Computed values

Formula  Case  Method  Remark  Solute segregation energy, referenced to a substitutional site in bulk Mo (negative values favour segregation) [eV]
Y at the Σ13 (510)[001] symmetric tilt grain boundary in bcc Mo  substituting on the most open Mo site, one solute atom per 0.76 nm²  DFT-r2SCAN  this method missed its lab check  -2.25